PBEsol on HSE06 geometries run on alpha-quartz SiO2 (P3221, trigonal), H–F defect pair (H_{i}–F_{i}), charge +1, spin 1/2, about C1 symmetry, nucleus: O with 2 Si at 1.60 to 1.63 Å, 2.45 Å from the atom with the most spin (remark: HSE06, which gave the structure, may spread the hole too far) finished: isotropic hyperfine parameter a for ¹⁷O = -0.58 MHz, electron–nuclear dipolar coupling constant T for ¹⁷O (A∥ = A_iso + 2T) = -15.4 MHz, ¹⁷O quadrupolar coupling constant C_Q = -4.55 MHz, N↑ − N↓ in the atom's Voronoi cell = 0.092 electrons